First-principles data

* LaMnGe (P4/nmm), uniaxial [001] strain of +2%, laterally clamped: BEEF-vdW calculated bandgap energy 0.00 eV
* MgSc3Se (Cmcm): SevenNet-l3i5 (machine-learned potential) (remark: doubtful: it relaxed to a cell whose proportions differ from the given one's by over 8%) frequency of the lowest Γ-point optical mode (negative values denote imaginary frequencies) 50.83 cm^-1